Computed values

ωB97M-V/SMD//B3LYP-D4 predicts that the aqueous cleavage of the Si-O bond of Si(OH)2-O in the ring Si(OH)2O(SiH2O) (a cluster model of strained SiO2) by water (in neat water with 3 additional explicit waters, associative route) (remark: this method missed its lab check) has a gas-phase electronic component of the free-energy barrier at 25 °C of -14.2 kJ/mol, a continuum solvation contribution to the Gibbs energy of activation at 25 °C of -15.6 kJ/mol, a ΔZPE‡ at 25 °C of 12.3 kJ/mol, a thermal contribution to the activation enthalpy (excluding zero-point energy) at 25 °C of -5.2 kJ/mol and an entropy term (-TΔS) of the free energy barrier at 25 °C of 54.0 kJ/mol.
detailed balance with unit sticking on RPBE//rev-vdW-DF2 predicts that SiH₃OH_ads on molybdenum (110) (remark: the same calculation in rev-vdW-DF2 missed its lab check on binding energies; some starts fell apart, so it may be short-lived) has a log10 k_des (s⁻¹) at 200 °C of -3.3, a log10 k_des (s⁻¹) at 300 °C of 0.3 and a log10 k_des (s⁻¹) at 400 °C of 2.7.
DFT (r2SCAN) predicts that a Ga atom (with a share of the trapped electrons; neighbours O at 1.87, 1.87 and 1.93 Å; nearest metal In at 2.59 Å; 1.82 Å from the defect) at an O vacancy (charge 0; the missing O was bonded to 3 In and 1 Ga; nearest metals In at 1.5 Å, Ga at 1.8 Å, In at 2.6 Å, In at 2.7 Å and Ga at 3.2 Å) in amorphous InGaZnO4 of low density (5.53 g/cm³) (remark: not checked against measurements; a learned potential made the glass; includes a lasting rearrangement of the glass; with the core hole its sign may differ) has an initial-state gallium 1s core-electron binding energy minus its mean value in the film without defects of 0.17 eV and a Ga 1s binding energy shift in the initial-state approximation, relative to the same atom without the defect of -0.11 eV.
a collision-limit estimate on ωB97M-V//PBE0-D3(BJ) with Lindemann falloff gives the gas-phase reaction CH3C(CH2)CH3 → CH3CCH2 + CH3 (remark: not checked against measurements) a log10(k_max / s⁻¹) at 300 °C in 100 Pa N₂, with k_max an upper bound on the rate constant of -18.6.
r2SCAN on r2SCAN+rVV10 geometries gives a surface F atom (bonded to 2 Al; 0.1 Å above the adsorbate-free surface's top heavy atom) beside intact adsorbed BCl3 on amorphous Al₂O₃ bearing 7.2 fluorine atoms per square nanometer (at a coverage of 0.90/nm²) (remark: one small patch, and a learned potential made the glass; the surface is metastable, as it has a lower form; partly dissociated, with a bond stretched by over 18%; at best metastable, as a reacted form is lower; a bond of the surface opens) a ground-state Bader charge of F of -0.87 e and a final-state Bader charge of F, including the core-hole charge of -0.04 e.
DD-r2SCAN predicts that a bromine-on-oxygen substitution in monoclinic HfO₂ (O site in a shell of 3 Hf, mean radius 2.08 Å, charge states +4 and +3 with net moments of 1 μB and 0 μB respectively) (remark: it has rearranged away from the named sites; one charge is never the lowest (negative U); the host itself traps this carrier about as well) has a (4+/3+) charge transition level above the VBM of 0.52 eV and a (4+/3+) charge transition level below the CBM of 6.06 eV.
PBEsol at r2SCAN's lattice gives a titanium-on-silicon substitution paired with a phosphorus-on-silicon substitution in β-Si₃N₄ (charge +1, C1 symmetry, atom: the defect's P, with 4 N as neighbours) a highest single-atom vibrational wavenumber with all other atoms frozen of 662 cm^-1.
r2SCAN+rVV10 predicts that the reaction Si-O + H2O → Si-OH + H-O of one molecule with one Si-O bond in amorphous phase of Al₂SiO₅ (at one 1.57 Å bond picked for a low transition state, with the attacked Si bonded to 4 O, and the leaving O to 1 Si and 1 Al at an angle of 147° to the bond, with the molecule beside it, before it reacts) (remark: a learned potential made the glass; other bonds change too) has a separation between the Si under attack and the departing O of 1.59 Å, a Si–O distance (attacked atom to the molecule's O) of 2.99 Å, an internuclear distance r from the transferred H to the O of the attacking molecule of 1.01 Å and an interatomic distance between the departing O and the migrating H of 1.62 Å.
ωB97M-V//PBE0-D3(BJ) gives the gas-phase reaction Al(N(CH3)2)I2 → Al(N(CH3)2)I + I (remark: not checked against measurements) a ΔH_rxn at 298 K of 339.1 kJ/mol.
rev-vdW-DF2 gives the surface dissociation step CHOH* + * → HCO* + H* on Al/Ni-terminated NiAl(110) (remark: this method missed its lab check) an activation energy from the adsorbed reactant of 0.60 eV.
harmonic transition-state theory on rev-vdW-DF2 predicts that SiCl₂OC(CH₃)(CHC(CH₃)(O))* → acac* + SiCl₂* on the Si-terminated NiSi₂(111) surface (acac: acetylacetonate) (remark: this method missed its lab check on barriers) has a log10 k_fwd (s⁻¹) at 200 °C of -1.9, a log10 k_fwd (s⁻¹) at 300 °C of 1.0, a log10 k_fwd (s⁻¹) at 400 °C of 3.0 and a base-10 logarithm of the per-site reverse rate constant in s⁻¹ at 300 °C and unit coverages of 6.6.
binary-encounter-Bethe (BEB) theory on Hartree-Fock orbitals with an ωB97M-V threshold predicts that gaseous SnF2(OH) (name: difluoro(hydroxo)tin) (remark: not checked against measurements) has a σ_ion (total, electron impact, 100 eV) of 6.54 Å², a σ_ion (total, electron impact, 200 eV) of 5.75 Å², a σ_ion (total, electron impact, 500 eV) of 3.68 Å² and a σ_ion (total, electron impact, 1000 eV) of 2.31 Å².
rev-vdW-DF2 on r2SCAN+rVV10 geometries predicts that single Ag atom on defective monolayer h-BN (divacancy, free-standing) (remark: not checked against measurements; leaving the opening costs more) has a permeation barrier across the sheet, referenced to the landing site of 0.16 eV.
PBEsol on HSE06 geometries gives a nitrogen-on-oxygen substitution paired with a nitrogen-on-oxygen substitution in beta-Ga₂O₃ (-1 charge state, total spin 1/2, 3-fold coordinated O site (mean O–Ga distance 1.87 Å) and 3-fold coordinated O site (mean O–Ga distance 1.87 Å), approximate point group C_2h) (remark: this charge is never the stable one) a spin population summed over all Ga atoms of 0.01 electrons, a spin population summed over all N atoms of 0.92 electrons and a spin population summed over all O atoms of 0.07 electrons.
r2SCAN + T-matrix and Boltzmann transport gives an aluminum-on-indium substitution in InP (neutral defects, 1 × 10²⁰ cm⁻³, 300 K, RTA) (remark: this method missed its lab check) a frequency at which the cumulative κ_L reaches 50% of its total of 1.3 THz and a phonon mean free path ℓ at which the normalised accumulated κ is 50% of 500 nm.
hybrid DFT (HSE06) gives (Li, Al)-codoped w-ZnO with Li on 4.17% and Al on 4.17% of cation sites (fully relaxed Zn₄₄Li₂Al₂O₄₈ supercell, one special quasi-random structure) (remark: this method missed its lab check) a theoretical electronic band gap (counting any defect levels) of 2.6 eV.